Relaxed structures from a DFT study of SiH4 adsorbed on Si-terminated PtSi(011) (axes b < a < c) precovered with 3.8 CH3 per nm²

They can include metastable forms and reference structures, such as a clean host or a free molecule. Learned potentials proposed many of the starting structures, and made any amorphous part.

A slab (C6H22Pt48Si49), relaxed in rev-vdW-DF2 with the first 48 atoms held:
125
Lattice="13.2958 0 0 -5.9615 11.8844 0 0 0 25" pbc="T T F"
Si 6.135 1.099 6
Si 12.101 1.52 6
Si 1.321 4.07 6
Si 7.286 4.491 6
Si -3.494 7.041 6
Si 2.472 7.462 6
Si 4.988 10.012 6
Si -2.342 10.433 6
Pt 3.877 0.831 6.859
Pt 8.06 2.352 6.859
Pt -0.938 3.802 6.859
Pt 3.245 5.323 6.859
Pt 7.544 6.773 6.859
Pt -1.569 8.294 6.859
Pt 2.729 9.744 6.859
Pt 6.912 11.265 6.859
Pt 10.164 0.376 7.21
Pt 1.167 1.826 7.21
Pt 5.35 3.347 7.21
Pt 9.648 4.797 7.21
Pt 0.535 6.318 7.21
Pt 4.834 7.768 7.21
Pt -4.279 9.289 7.21
Pt 0.019 10.739 7.21
Si 7.906 0.108 8.069
Si 10.422 2.658 8.069
Si 3.091 3.079 8.069
Si 5.607 5.629 8.069
Si -1.723 6.051 8.069
Si 0.793 8.601 8.069
Si 6.758 9.022 8.069
Si -4.021 11.572 8.069
Si 4.608 0.151 9.099
Si 7.124 2.701 9.099
Si -0.206 3.122 9.099
Si 2.31 5.672 9.099
Si 8.275 6.093 9.099
Si -2.505 8.643 9.099
Si 3.461 9.065 9.099
Si 5.977 11.615 9.099
Pt 0.567 0.984 9.958
Pt 4.866 2.433 9.958
Pt 9.049 3.955 9.958
Pt 0.051 5.405 9.958
Pt 4.234 6.926 9.958
Pt 8.533 8.376 9.958
Pt -0.58 9.897 9.958
Pt 3.719 11.347 9.958
Pt 6.939 0.473 10.264
Pt 11.177 1.961 10.255
Pt 2.13 3.445 10.265
Pt 6.371 4.93 10.272
Pt -2.686 6.413 10.266
Pt 1.557 7.901 10.27
Pt 5.794 9.383 10.265
Pt -3.265 10.875 10.254
Si 2.834 1.296 11.095
Si 8.937 1.644 11.114
Si -1.982 4.266 11.091
Si 4.129 4.614 11.08
Si 6.52 7.24 11.083
Si -0.685 7.583 11.075
Si 1.707 10.212 11.083
Si 7.792 10.554 11.11
Si -0.406 1.18 12.285
Si 5.536 1.62 12.305
Si 8.05 4.163 12.292
Si 0.708 4.588 12.3
Si 3.232 7.134 12.3
Si 9.186 7.545 12.29
Si -1.557 10.096 12.293
Si 4.384 10.519 12.297
Pt 10.539 0.941 13.004
Pt -3.903 9.854 13.013
Pt 1.553 2.394 13.095
Pt -1.242 3.354 13.146
Pt 5.698 3.926 13.059
Pt 10.028 5.363 13.09
Pt 0.885 6.897 13.066
Pt 5.217 8.33 13.064
Pt 0.409 11.306 13.068
Pt 3.574 0.388 13.153
Pt 7.835 1.884 13.216
Pt 3.016 4.842 13.161
Pt 7.234 6.34 13.161
Pt -1.796 7.808 13.157
Pt 2.421 9.314 13.165
Pt 6.694 10.784 13.211
Si 1.298 0.128 14.143
Si 3.814 2.696 14.13
Si 9.782 3.104 14.133
Si -1.004 5.662 14.129
Si 4.964 6.09 14.135
Si 7.489 8.638 14.128
Si 0.155 9.049 14.136
Si 2.674 11.618 14.127
C 4.115 2.403 15.968
C -0.684 5.375 15.965
C 4.543 6.321 15.964
H 8.812 7.798 16.049
C 7.92 8.436 15.954
C -0.214 9.258 15.982
C 3.06 11.421 15.962
H 5.09 1.915 16.118
H 0.201 4.734 16.093
H 7.737 5.04 16.098
H 3.455 6.435 16.085
H 3.91 10.736 16.094
H -0.406 10.318 16.206
H -1.1 8.677 16.277
H 9.282 0.517 16.389
H 3.323 1.756 16.374
H -1.553 4.877 16.421
H 5.033 7.223 16.357
H 8.136 9.424 16.39
H 4.109 3.358 16.515
H -0.504 6.332 16.477
H 7.094 7.97 16.51
H 2.187 11.017 16.495
H 4.878 5.452 16.55
H 0.65 8.918 16.573
H 7.475 2.788 17.007
Si 7.96 4.17 17.288
H 9.411 4.131 17.632
H 7.203 4.724 18.452

A slab (C6H22Pt48Si49), relaxed in rev-vdW-DF2 with the first 48 atoms held:
125
Lattice="13.2958 0 0 -5.9615 11.8844 0 0 0 25" pbc="T T F"
Si 6.135 1.099 6
Si 12.101 1.52 6
Si 1.321 4.07 6
Si 7.286 4.491 6
Si -3.494 7.041 6
Si 2.472 7.462 6
Si 4.988 10.012 6
Si -2.342 10.433 6
Pt 3.877 0.831 6.859
Pt 8.06 2.352 6.859
Pt -0.938 3.802 6.859
Pt 3.245 5.323 6.859
Pt 7.544 6.773 6.859
Pt -1.569 8.294 6.859
Pt 2.729 9.744 6.859
Pt 6.912 11.265 6.859
Pt 10.164 0.376 7.21
Pt 1.167 1.826 7.21
Pt 5.35 3.347 7.21
Pt 9.648 4.797 7.21
Pt 0.535 6.318 7.21
Pt 4.834 7.768 7.21
Pt -4.279 9.289 7.21
Pt 0.019 10.739 7.21
Si 7.906 0.108 8.069
Si 10.422 2.658 8.069
Si 3.091 3.079 8.069
Si 5.607 5.629 8.069
Si -1.723 6.051 8.069
Si 0.793 8.601 8.069
Si 6.758 9.022 8.069
Si -4.021 11.572 8.069
Si 4.608 0.151 9.099
Si 7.124 2.701 9.099
Si -0.206 3.122 9.099
Si 2.31 5.672 9.099
Si 8.275 6.093 9.099
Si -2.505 8.643 9.099
Si 3.461 9.065 9.099
Si 5.977 11.615 9.099
Pt 0.567 0.984 9.958
Pt 4.866 2.433 9.958
Pt 9.049 3.955 9.958
Pt 0.051 5.405 9.958
Pt 4.234 6.926 9.958
Pt 8.533 8.376 9.958
Pt -0.58 9.897 9.958
Pt 3.719 11.347 9.958
Pt 6.94 0.473 10.265
Pt 11.177 1.961 10.255
Pt 2.13 3.445 10.265
Pt 6.371 4.93 10.273
Pt -2.686 6.412 10.265
Pt 1.558 7.901 10.27
Pt 5.794 9.383 10.265
Pt -3.265 10.875 10.253
Si 2.834 1.296 11.094
Si 8.937 1.644 11.114
Si -1.981 4.266 11.091
Si 4.129 4.614 11.081
Si 6.52 7.24 11.083
Si -0.685 7.582 11.074
Si 1.708 10.212 11.084
Si 7.792 10.554 11.109
Si -0.406 1.18 12.285
Si 5.536 1.62 12.305
Si 8.049 4.162 12.292
Si 0.708 4.587 12.3
Si 3.232 7.134 12.3
Si 9.186 7.545 12.29
Si -1.556 10.095 12.292
Si 4.384 10.518 12.296
Pt 10.539 0.942 13.003
Pt -3.901 9.854 13.009
Pt 1.553 2.393 13.095
Pt -1.241 3.354 13.146
Pt 5.697 3.926 13.06
Pt 10.028 5.362 13.089
Pt 0.885 6.896 13.067
Pt 5.218 8.33 13.065
Pt 0.408 11.306 13.07
Pt 3.573 0.387 13.151
Pt 7.835 1.883 13.218
Pt 3.016 4.842 13.162
Pt 7.234 6.34 13.162
Pt -1.795 7.806 13.156
Pt 2.42 9.314 13.166
Pt 6.694 10.784 13.21
Si 1.298 0.126 14.141
Si 3.814 2.695 14.13
Si 9.782 3.103 14.134
Si -1.006 5.662 14.129
Si 4.964 6.091 14.135
Si 7.49 8.639 14.128
Si 0.157 9.05 14.136
Si 2.676 11.617 14.127
C 4.119 2.386 15.966
C -0.701 5.385 15.969
C 4.532 6.331 15.96
H 8.812 7.791 16.047
C 7.932 8.445 15.953
C -0.22 9.256 15.981
C 3.083 11.414 15.957
H 5.093 1.896 16.108
H 0.219 4.8 16.114
H 7.725 5.066 16.087
H 3.463 6.574 16.056
H 3.978 10.784 16.069
H -1.258 8.967 16.203
H -0.082 10.306 16.278
H 9.244 0.516 16.401
H 3.327 1.736 16.367
H -1.547 4.833 16.407
H 5.117 7.159 16.385
H 8.171 9.433 16.375
H 4.115 3.335 16.522
H 4.744 5.417 16.534
H -0.596 6.35 16.487
H 7.103 8.002 16.521
H 2.246 10.94 16.491
H 0.462 8.625 16.571
H 7.452 2.819 17.007
Si 7.937 4.201 17.283
H 9.386 4.16 17.638
H 7.173 4.763 18.439

A slab (C6H22Pt48Si49), relaxed in rev-vdW-DF2 with the first 48 atoms held:
125
Lattice="13.2958 0 0 -5.9615 11.8844 0 0 0 25" pbc="T T F"
Si 6.135 1.099 6
Si 12.101 1.52 6
Si 1.321 4.07 6
Si 7.286 4.491 6
Si -3.494 7.041 6
Si 2.472 7.462 6
Si 4.988 10.012 6
Si -2.342 10.433 6
Pt 3.877 0.831 6.859
Pt 8.06 2.352 6.859
Pt -0.938 3.802 6.859
Pt 3.245 5.323 6.859
Pt 7.544 6.773 6.859
Pt -1.569 8.294 6.859
Pt 2.729 9.744 6.859
Pt 6.912 11.265 6.859
Pt 10.164 0.376 7.21
Pt 1.167 1.826 7.21
Pt 5.35 3.347 7.21
Pt 9.648 4.797 7.21
Pt 0.535 6.318 7.21
Pt 4.834 7.768 7.21
Pt -4.279 9.289 7.21
Pt 0.019 10.739 7.21
Si 7.906 0.108 8.069
Si 10.422 2.658 8.069
Si 3.091 3.079 8.069
Si 5.607 5.629 8.069
Si -1.723 6.051 8.069
Si 0.793 8.601 8.069
Si 6.758 9.022 8.069
Si -4.021 11.572 8.069
Si 4.608 0.151 9.099
Si 7.124 2.701 9.099
Si -0.206 3.122 9.099
Si 2.31 5.672 9.099
Si 8.275 6.093 9.099
Si -2.505 8.643 9.099
Si 3.461 9.065 9.099
Si 5.977 11.615 9.099
Pt 0.567 0.984 9.958
Pt 4.866 2.433 9.958
Pt 9.049 3.955 9.958
Pt 0.051 5.405 9.958
Pt 4.234 6.926 9.958
Pt 8.533 8.376 9.958
Pt -0.58 9.897 9.958
Pt 3.719 11.347 9.958
Pt 6.94 0.477 10.267
Pt 11.181 1.961 10.271
Pt 2.127 3.442 10.271
Pt 6.371 4.927 10.264
Pt -2.691 6.417 10.264
Pt 1.543 7.905 10.254
Pt 5.8 9.383 10.256
Pt -3.26 10.872 10.268
Si 2.85 1.297 11.078
Si 8.936 1.647 11.084
Si -1.964 4.273 11.085
Si 4.13 4.614 11.078
Si 6.524 7.237 11.112
Si -0.696 7.588 11.11
Si 1.677 10.214 11.09
Si 7.801 10.539 11.095
Si -0.451 1.199 12.3
Si 5.51 1.626 12.299
Si 8.036 4.181 12.304
Si 0.697 4.577 12.291
Si 3.231 7.124 12.283
Si 9.189 7.576 12.296
Si -1.582 10.111 12.291
Si 4.348 10.552 12.292
Pt 0.894 6.885 13.012
Pt 5.188 8.348 13.02
Pt 10.499 0.969 13.07
Pt 1.537 2.383 13.068
Pt 5.696 3.936 13.065
Pt 10.025 5.371 13.052
Pt 2.397 9.306 13.149
Pt -3.925 9.881 13.081
Pt 0.388 11.317 13.098
Pt 3.566 0.405 13.154
Pt 7.818 1.886 13.165
Pt -1.258 3.379 13.172
Pt 3.014 4.835 13.161
Pt 7.24 6.358 13.21
Pt -1.805 7.834 13.205
Pt 6.663 10.785 13.156
Si 1.291 0.147 14.131
Si 3.799 2.699 14.136
Si 9.763 3.129 14.136
Si -1.009 5.687 14.125
Si 4.964 6.096 14.127
Si 7.465 8.642 14.136
Si 2.647 11.617 14.128
Si 0.13 9.053 14.15
C 0.895 0.307 15.967
C 4.14 2.466 15.985
C 9.349 3.365 15.966
C -0.619 5.505 15.963
C 4.602 6.349 15.96
H 3.852 10.597 16.043
C 3.001 11.289 15.952
H -0.064 0.83 16.099
H 8.711 4.254 16.082
H 0.171 4.754 16.107
H 3.606 6.801 16.086
H 5.129 2.877 16.236
H -3.259 7.604 16.189
H 4.128 1.401 16.256
H 8.809 2.495 16.364
H -0.275 6.472 16.358
H 5.358 7.02 16.395
H 2.118 10.832 16.425
H -5.138 11.192 16.422
H 9.214 0.337 16.477
H 1.683 0.879 16.479
H 10.272 3.508 16.549
H -1.516 5.194 16.519
H 4.626 5.388 16.494
H 3.373 2.995 16.572
H 8.053 6.491 17.08
Si 9.11 7.507 17.352
H 8.469 8.828 17.612
H -3.42 7.092 18.566

A slab (C6H22Pt48Si49), relaxed in rev-vdW-DF2 with the first 48 atoms held:
125
Lattice="13.2958 0 0 -5.9615 11.8844 0 0 0 25" pbc="T T F"
Si 6.135 1.099 6
Si 12.101 1.52 6
Si 1.321 4.07 6
Si 7.286 4.491 6
Si -3.494 7.041 6
Si 2.472 7.462 6
Si 4.988 10.012 6
Si -2.342 10.433 6
Pt 3.877 0.831 6.859
Pt 8.06 2.352 6.859
Pt -0.938 3.802 6.859
Pt 3.245 5.323 6.859
Pt 7.544 6.773 6.859
Pt -1.569 8.294 6.859
Pt 2.729 9.744 6.859
Pt 6.912 11.265 6.859
Pt 10.164 0.376 7.21
Pt 1.167 1.826 7.21
Pt 5.35 3.347 7.21
Pt 9.648 4.797 7.21
Pt 0.535 6.318 7.21
Pt 4.834 7.768 7.21
Pt -4.279 9.289 7.21
Pt 0.019 10.739 7.21
Si 7.906 0.108 8.069
Si 10.422 2.658 8.069
Si 3.091 3.079 8.069
Si 5.607 5.629 8.069
Si -1.723 6.051 8.069
Si 0.793 8.601 8.069
Si 6.758 9.022 8.069
Si -4.021 11.572 8.069
Si 4.608 0.151 9.099
Si 7.124 2.701 9.099
Si -0.206 3.122 9.099
Si 2.31 5.672 9.099
Si 8.275 6.093 9.099
Si -2.505 8.643 9.099
Si 3.461 9.065 9.099
Si 5.977 11.615 9.099
Pt 0.567 0.984 9.958
Pt 4.866 2.433 9.958
Pt 9.049 3.955 9.958
Pt 0.051 5.405 9.958
Pt 4.234 6.926 9.958
Pt 8.533 8.376 9.958
Pt -0.58 9.897 9.958
Pt 3.719 11.347 9.958
Pt 6.947 0.467 10.256
Pt 11.184 1.96 10.27
Pt 2.123 3.444 10.264
Pt 6.368 4.93 10.266
Pt -2.692 6.416 10.27
Pt 1.548 7.906 10.256
Pt 5.793 9.388 10.264
Pt -3.262 10.872 10.266
Si 2.846 1.3 11.074
Si 8.947 1.624 11.095
Si -1.967 4.271 11.086
Si 4.124 4.615 11.076
Si 6.519 7.241 11.083
Si -0.692 7.588 11.114
Si 1.693 10.208 11.123
Si 7.789 10.56 11.073
Si -0.458 1.195 12.301
Si 5.488 1.636 12.294
Si 8.038 4.168 12.295
Si 0.695 4.589 12.286
Si 3.235 7.141 12.303
Si 9.189 7.56 12.306
Si -1.603 10.11 12.28
Si 4.353 10.541 12.289
Pt 0.896 6.899 13.022
Pt 5.215 8.334 13.048
Pt -3.951 9.873 13.042
Pt 0.366 11.333 13.022
Pt 10.506 0.962 13.097
Pt 1.524 2.389 13.062
Pt 5.689 3.935 13.064
Pt 10.022 5.36 13.076
Pt 6.666 10.786 13.147
Pt 3.537 0.402 13.151
Pt 7.809 1.875 13.156
Pt -1.254 3.382 13.173
Pt 3.009 4.835 13.155
Pt 7.232 6.343 13.163
Pt -1.81 7.832 13.208
Pt 2.415 9.312 13.206
Si 1.271 0.149 14.131
Si 3.789 2.693 14.131
Si 9.766 3.117 14.135
Si -1.006 5.688 14.129
Si 4.956 6.096 14.127
Si 7.469 8.643 14.131
Si 0.132 9.062 14.152
Si 2.631 11.607 14.156
C 0.867 0.352 15.966
C 4.179 2.432 15.961
C 9.348 3.26 15.969
C -0.607 5.515 15.965
C 4.559 6.332 15.96
C 7.838 8.397 15.97
H -0.217 0.499 16.091
H 5.227 2.11 16.064
H 8.445 3.874 16.1
H 0.168 4.748 16.113
H 3.473 6.445 16.098
H 8.925 8.312 16.116
H -2.025 10.914 16.05
H -0.238 6.479 16.348
H 5.05 7.239 16.341
H 7.363 7.481 16.348
H 1.386 1.227 16.381
H 3.534 1.658 16.398
H 9.164 2.259 16.386
H 4.038 3.371 16.517
H 10.179 3.728 16.517
H -1.506 5.231 16.531
H 4.906 5.465 16.541
H 7.464 9.257 16.547
H -4.789 11.34 16.526
H -1.829 8.803 17.261
Si -1.487 10.255 17.274
H -0.008 10.429 17.346
H -2.11 10.884 18.48

A slab (C6H22Pt48Si49), relaxed in rev-vdW-DF2 with the first 48 atoms held:
125
Lattice="13.2958 0 0 -5.9615 11.8844 0 0 0 25" pbc="T T F"
Si 6.135 1.099 6
Si 12.101 1.52 6
Si 1.321 4.07 6
Si 7.286 4.491 6
Si -3.494 7.041 6
Si 2.472 7.462 6
Si 4.988 10.012 6
Si -2.342 10.433 6
Pt 3.877 0.831 6.859
Pt 8.06 2.352 6.859
Pt -0.938 3.802 6.859
Pt 3.245 5.323 6.859
Pt 7.544 6.773 6.859
Pt -1.569 8.294 6.859
Pt 2.729 9.744 6.859
Pt 6.912 11.265 6.859
Pt 10.164 0.376 7.21
Pt 1.167 1.826 7.21
Pt 5.35 3.347 7.21
Pt 9.648 4.797 7.21
Pt 0.535 6.318 7.21
Pt 4.834 7.768 7.21
Pt -4.279 9.289 7.21
Pt 0.019 10.739 7.21
Si 7.906 0.108 8.069
Si 10.422 2.658 8.069
Si 3.091 3.079 8.069
Si 5.607 5.629 8.069
Si -1.723 6.051 8.069
Si 0.793 8.601 8.069
Si 6.758 9.022 8.069
Si -4.021 11.572 8.069
Si 4.608 0.151 9.099
Si 7.124 2.701 9.099
Si -0.206 3.122 9.099
Si 2.31 5.672 9.099
Si 8.275 6.093 9.099
Si -2.505 8.643 9.099
Si 3.461 9.065 9.099
Si 5.977 11.615 9.099
Pt 0.567 0.984 9.958
Pt 4.866 2.433 9.958
Pt 9.049 3.955 9.958
Pt 0.051 5.405 9.958
Pt 4.234 6.926 9.958
Pt 8.533 8.376 9.958
Pt -0.58 9.897 9.958
Pt 3.719 11.347 9.958
Pt 6.947 0.471 10.257
Pt 11.172 1.961 10.257
Pt 2.124 3.446 10.264
Pt 6.368 4.931 10.266
Pt -2.689 6.419 10.268
Pt 1.554 7.899 10.271
Pt 5.792 9.385 10.265
Pt -3.262 10.87 10.264
Si 2.85 1.3 11.076
Si 8.94 1.633 11.123
Si -1.986 4.269 11.093
Si 4.122 4.618 11.082
Si 6.519 7.241 11.076
Si -0.688 7.585 11.085
Si 1.704 10.211 11.116
Si 7.793 10.555 11.072
Si -0.424 1.182 12.294
Si 5.506 1.636 12.302
Si 8.04 4.162 12.289
Si 0.694 4.599 12.295
Si 3.209 7.15 12.307
Si 9.178 7.556 12.301
Si -1.597 10.107 12.285
Si 4.365 10.53 12.279
Pt 10.54 0.951 13.03
Pt 5.682 3.941 13.05
Pt 5.207 8.326 13.045
Pt 0.376 11.322 13.026
Pt 1.54 2.393 13.062
Pt 10.018 5.367 13.087
Pt 0.869 6.907 13.077
Pt -3.937 9.863 13.059
Pt 6.68 10.771 13.148
Pt 3.548 0.401 13.154
Pt 7.812 1.875 13.202
Pt -1.25 3.364 13.153
Pt 2.998 4.852 13.162
Pt 7.223 6.34 13.153
Pt -1.806 7.824 13.17
Pt 2.422 9.327 13.214
Si 1.284 0.135 14.129
Si 3.799 2.706 14.127
Si 9.771 3.102 14.147
Si -1.024 5.672 14.133
Si 4.946 6.096 14.131
Si 7.47 8.634 14.133
Si 0.142 9.079 14.129
Si 2.657 11.612 14.162
C 0.888 0.349 15.966
C 4.176 2.439 15.958
C -0.719 5.364 15.97
C 4.545 6.329 15.964
C 7.838 8.386 15.97
C -0.203 9.357 15.963
H 0.353 1.299 16.115
H 4.895 1.613 16.073
H 0.237 4.838 16.108
H 7.631 4.854 16.103
H 3.927 7.231 16.084
H 8.467 7.493 16.105
H -1.238 9.704 16.104
H -5.711 11.416 16.331
H 4.619 3.345 16.396
H -1.531 4.745 16.382
H 3.986 5.47 16.361
H 8.377 9.256 16.371
H 0.488 10.122 16.35
H 3.255 2.192 16.506
H -0.684 6.317 16.517
H 5.472 6.447 16.544
H 6.902 8.254 16.533
H -0.056 8.427 16.53
H 1.818 0.365 16.555
H 7.579 2.592 17.028
Si 7.936 4.013 17.296
H 9.385 4.118 17.635
H 7.134 4.509 18.458
